Simulation summary

At the DD-r2SCANH level, Al2GaP2Sb [I-4m2] (+3% biaxial strain parallel to (001)) shows a calculated energy band gap of 1.6 eV. At the DFT-HSE06 level, Hf2PbCaO6 [Imm2] shows a calculated energy band gap of 4.5 eV.